Calculated properties

## orthorhombic Cs₂MgPb (#63)
r²SCAN results
formation energy: -0.25 eV/atom

## rhombohedral Al₅Sb₄As (#166)
HSE results
formation energy: -0.03 eV/atom

## tetragonal HfTi₅Ge₄ (#83)
r²SCAN results
formation energy: -0.70 eV/atom

## monoclinic Mg₂CdGeSe₄ (#8)
SevenNet-l3i5 (machine-learned potential) results
remark: doubtful: it includes the strain energy of another functional's geometry
formation energy: -0.76 eV/atom

## trigonal KLi₂LaBi₂ (#164)
r²SCAN results
formation energy: -0.86 eV/atom

## tetragonal Au₂AlBSe₄ (#82)
GGA-PBEsol results
formation energy: -0.18 eV/atom

## orthorhombic Ba₄PI₅ (#71)
r²SCAN results
formation energy: -2.01 eV/atom

## monoclinic HgCuO (#11)
GGA-PBEsol results
formation energy: -0.26 eV/atom